1. P at the coincidence interface between Ru(0001) and bcc Ta(110), most stable site, one solute atom per 0.76 nm², matched at 6:5 surface cells, rotated by 19.5°, Ta strained by 0.2% and -1.8%: DFT-r2SCAN (remark: an idealized interface, with no sites tried inside the Ta) shortest P-Ru distance from the solute 2.37 Å, shortest P-Ta distance from the solute 2.49 Å, Bader charge of the P solute -0.49 e, Voronoi volume of the P solute 13.2 Å³
2. P_Al substitutional defect at the coincidence-site interface of RuAl(110) and TiN(111) with Ti termination of TiN, most stable site, one solute atom per 1.64 nm², matched at 13:21 surface cells, rotated by 11.3°, TiN strained by 1.7% and -1.2%: DFT-r2SCAN (remark: an idealized interface, with no sites tried inside the TiN) shortest P-Ru distance from the solute 2.31 Å, shortest P-Ti distance from the solute 2.50 Å, shortest P-Al distance from the solute 2.86 Å, Bader charge of the P solute -0.54 e, Voronoi volume of the P solute 12.3 Å³
3. P solute at the (11$\bar{2}$4)[1$\bar{1}$00] symmetrical tilt grain boundary in hcp Ru, most stable site, one solute atom per 0.65 nm²: DFT-r2SCAN shortest P-Ru distance from the solute 2.23 Å, Bader charge of the P solute -0.21 e, Voronoi volume of the P solute 11.1 Å³
4. P at the Ru(0001)/Si-terminated 3C-SiC(111) coincidence interface, most stable site, one solute atom per 0.76 nm², matched at 4:3 surface cells, rotated by 30°, SiC strained by 1.4% and 1.4%: DFT-r2SCAN (remark: an idealized interface, with no sites tried inside the SiC) shortest P-Ru distance from the solute 2.47 Å, shortest P-C distance from the solute 3.18 Å, shortest P-Si distance from the solute 3.20 Å, Bader charge of the P solute -0.27 e, Hirshfeld magnetic moment of the P solute 0.00 μB, Voronoi volume of the P solute 13.9 Å³
5. P at the coincidence interface of Mo(110) with Ru(0001), most stable site, one solute atom per 1.05 nm², matched at 15:16 surface cells, rotated by 24.7°, Ru strained by 3% and 0.9%: DFT-r2SCAN (remark: an idealized interface, with no sites tried inside the Ru) shortest P-Ru distance from the solute 2.34 Å, shortest P-Mo distance from the solute 2.48 Å, Bader charge of the P solute -0.95 e, Voronoi volume of the P solute 14.3 Å³